Simulation summary

MgPtTe$_{2}$Br$_{2}$ (P$\bar{3}$m1, trigonal) was studied in r²SCAN+rVV10, where its ΔE$_{f}$ equals -1.04 eV per atom.
Within PBE, ThSiTe (I4/mmm) is found to have a ΔE$_{f}$ of -0.89 eV per atom.
Lu$_{3}$S$_{3}$I$_{2}$Br (Pmmn, orthorhombic) was studied in PBE, where its ΔE$_{f}$ equals -1.83 eV per atom.
Within r²SCAN, GdNiAl$_{2}$ (Cmcm, orthorhombic) is found to have a ΔE$_{f}$ of -0.64 eV per atom.
CsLi3Hg2S4 (Cmme) was studied in r²SCAN+rVV10, where its ΔE$_{f}$ equals -1.00 eV per atom.
ZrIBr$_{2}$ (Amm2, orthorhombic) was studied in HSEsol, where its ΔE$_{f}$ equals -1.44 eV per atom.
Within r²SCAN, CuScS2 (R3m) is found to have a ΔE$_{f}$ of -1.44 eV per atom.
Na$_{3}$FeO$_{2}$ (P4$_{2}$/mnm, tetragonal) was studied in r²SCAN, where its ΔE$_{f}$ equals -1.25 eV per atom.